Computed values

Task: estimate the r2SCAN+rVV10 result for a surface Ti atom (bonded to 7 Si, and to O of the adsorbate; 0.1 Å below the adsorbate-free surface's top heavy atom) beside reacted NO (split into N (on Si and Ti) and O (on Si and Ti)) on bare (001) surface of C54-TiSi₂ (adsorbate coverage of 0.64 per nm²) (remark: the thin slab distorts; the surface is metastable, as it has a lower form; other products may be lower).
Answer: Ti-Si bond length (min) 2.51 Å, longest Ti-Si bond distance 2.82 Å and d(Ti–O_ads) 2.19 Å